Calculated properties

Task: estimate the RPBE result for P migration by the interstitial mechanism in Co (space group P63/mmc) (ferromagnetic, at the highest saddle for diffusion in three dimensions, P next to 9 Co).
Answer: Bader charge of P -0.14 e, Bader volume of P 10.9 Å³, magnetic moment of P 0.04 μB and change in total magnetic moment from the perfect crystal -3.1 μB

Q: What does r²SCAN give for a single interstitial P atom in a-Ru50Zr50 (largest interstitial voids as initial sites, relaxed, arithmetic mean over sites) (remark: a learned potential made the glass)?
A: The Bader charge of P (at the easiest hop's saddle) is -1.23 e, the Bader volume of P (at the easiest hop's saddle) is 19.2 Å³, the magnetic moment of P (at the easiest hop's saddle) is 0 μB and the distance from P to its nearest atom (at the easiest hop's saddle) is 2.29 Å.